NiFe in #12, (100)-oriented surface, film thickness 4.1 Å / GGA-PBE / surface energy 2.00 J/m2
YSc3Pt4Bi4 in P-43m / GGA-PBEsol / transverse speed of sound in a polycrystal 2.049 km/s / elastic Debye temperature 240.3 K
γ-Y2Si2O7, (010)-oriented surface, film thickness 5.4 Å / rev-vdW-DF2 / electron affinity 2.76 eV
Mg3ZnO4 in #221, aluminum at the zinc position (AlZn), 1 out of 4 / PW91 (remark: doubtful) / net spin moment of the cell 0.341 μB / largest spin moment on one atom 0.041 μB
CrMo3C2N2 in P-3m1, O substituting for N, 1 in 8 / r2SCAN meta-GGA (remark: doubtful) / density of states within about 0.4 eV of the Fermi level 0.338 states/eV per atom
La3YGe2I4 in Pm / PET-OMAD-S+D3(BJ) (machine-learned potential) / formation energy -1.38 eV/atom
Zr2Se3S3 in #6, 2D sheet, 2-layer stack / PBE0@PBE (remark: doubtful: the step to a band edge, which was taken from another method's bands, may not hold here) / electron affinity 4.08 eV
HfTiZr2O8 in P-1 / GGA-PBE (remark: doubtful: the cell and its end members may not have kept one structure) / energy of mixing from HfZrO4 and TiZrO4 in the P21/c structure 8.235 meV/atom
TaWSi4, (010) film, about 8 Å thick ({001} on the underlying tetragonal axes), with Al for the outermost Si / GGA-PBE / work function 3.23 eV
InAl3N4 in #156, neutral indium vacancy defect (VIn), 32-atom simulation cell / GGA-PBE / mean outward shift of the defect site's first shell of neighbours 0.087 Å / largest shift of a host atom 0.214 Å
Nb2WCN2 in #156, selenium at the carbon position (SeC), 1 out of 4 / r2SCAN meta-GGA (remark: doubtful: it includes the strain energy of another functional's geometry) / substitution energy 3.56 eV
SnSi2GeO8 in #1 / r2SCAN meta-GGA / mean electronic relative permittivity 2.589 / long-wavelength refractive index (mean over directions) 1.609